Computed values

1. bare amorphous Al2O3, surface Al atom (bonded to 3 O, and to Cl of the adsorbate; 0.2 Å below the adsorbate-free surface's top heavy atom) beside reacted HfCl4 (split into Cl3Hf (on Al and O) and Cl (on Al)), coverage 0.90 per nm²: HSE06 ΔSCF on r2SCAN+rVV10 geometries (remark: its lab check passed, but had no case like this; one small patch, and a learned potential made the glass; its calibration, in a metal, may not carry over; other products may be lower) Al 2p3/2 BE (vs. E$_{vac}$ of the adsorbate-free surface, one-point calibration to experiment) 80.55 eV
2. clean NiAl(110) surface, surface Al atom (bonded to 6 Ni and 4 Al, and to Se of the adsorbate; level with the adsorbate-free surface's top heavy atom; one of 2 alike) beside reacted H2Se (split into Se (on Al and Ni) and 2 × H (on Ni)), coverage 1.08 per nm²: PBEsol ΔSCF on r2SCAN+rVV10 geometries (remark: its lab check passed, but had no case like this; its calibration, in a metal, may not carry over; other products may be lower) Al 2p3/2 binding energy (referenced to the Fermi level, calibrated to one measured line) 72.81 eV
3. clean AlN(10$\bar{1}$0) surface, surface Al atom (bonded to 3 N, and to N of the adsorbate; 0.1 Å below the adsorbate-free surface's top heavy atom) beside intact adsorbed NF3, coverage 1.08 per nm²: HSE06 ΔSCF on r2SCAN+rVV10 geometries (remark: its lab check passed, but had no case like this; its calibration, in a metal, may not carry over; at best metastable, as a reacted form is lower) Al 2p3/2 BE (vs. E$_{vac}$ of the adsorbate-free surface, one-point calibration to experiment) 78.26 eV
4. clean Al(111), surface Al atom (bonded to 9 Al, and to Mo of the adsorbate; 0.1 Å above the adsorbate-free surface's top heavy atom; one of 3 alike) beside the adsorbed product of the step Mo(CO)6 → Mo(CO)5* + CO*, coverage 0.91 per nm²: RPBE ΔSCF on r2SCAN+rVV10 geometries (remark: its lab check passed, but had no case like this; the product may have lower forms) Al 2p3/2 binding energy (referenced to the Fermi level, calibrated to one measured line) 72.79 eV, aluminum 2p3/2 core-electron binding energy shift (ΔCEBE) from the same level in the substrate 0.15 eV